Computed values

Nb4FeGe (P4/mcc)
functional: r2SCAN
largest atomic moment: 1.79 μB
magnetisation: 0.00 T
size of the spin polarisation at Fermi level: 0.0 %
lead of parallel spins over the best other order: -11 meV per magnetic atom